First-principles data

Q: What does PET-OMat-S (machine-learned potential) give for a P_Se center (next to 1 Cd and 3 Mg) in trigonal MgCdZnSe₃ (space group P3m1) (1 of 12 replaced)?
A: The ΔE_sub is 2.25 eV.

Q: What does HSE06 hybrid DFT give for a Mn_Nb center in rhombohedral perovskite KNbO₃ (1 of 7 replaced) (remark: doubtful: it includes the strain energy of another functional's geometry)?
A: The ΔE_sub is 7.95 eV.